First-principles data

compound, system, theory, remark, forward energy barrier [eV], reverse energy barrier [eV], E_FS − E_IS [eV]
undercoordinated Si atom with three O neighbours near the interface in model 2 of SiO2 on Si(111), "1.2 Å into the amorphous SiO2 from interface 1, total charge 0, reaction: Si• + H2 → Si-H + H", RPBE, one path at one site in one model; the same calculation in HSE06 missed its lab check, 0.54, 0.05, 0.49